bare NiSi(010), in the setting Pnma, whose b is the shortest axis, Ni atom (bonded to 8 C) of intact adsorbed NiCp2, coverage 0.89 per nm² by r2SCAN ΔSCF on r2SCAN+rVV10 geometries (remark: its lab check passed, but had no case like this; the thin slab distorts; the surface is metastable, as it has a lower form; partly dissociated, with a bond stretched by over 18%; its calibration, in a metal, may not carry over; a charge-transfer final state, so the main line may lie higher; less sure for a transition metal in a compound) => Ni 2p3/2 core-level binding energy (CLBE, Fermi-level reference, aligned to one measured peak) 853.26 eV
clean NiAl(110) surface, surface Ni atom (bonded to 6 Al and 4 Ni, and to Ga of the adsorbate; 0.2 Å below the adsorbate-free surface's top heavy atom) beside intact adsorbed GaEt3, coverage 1.08 per nm² by r2SCAN ΔSCF on r2SCAN+rVV10 geometries (remark: its lab check passed, but had no case like this; at best metastable, as a reacted form is lower) => Ni 2p3/2 core-level binding energy (CLBE, Fermi-level reference, aligned to one measured peak) 852.88 eV, Ni 2p3/2 binding energy shift relative to the substrate peak 0.01 eV, initial-state contribution to the substrate-referenced nickel 2p3/2 binding-energy shift -0.01 eV, Ni 2p3/2 core-level shift from the substrate line (final-state part only) 0.02 eV